DFT results

Li₃NaB₂F₁₀ (space group C2/m)
functional: r2SCAN+D3(BJ)
remark: doubtful: it includes the strain energy of another functional's geometry
ΔE_mix vs. I41/amd Li₂BF₅ and I41/amd Na₂BF₅: 4.425 meV atom⁻¹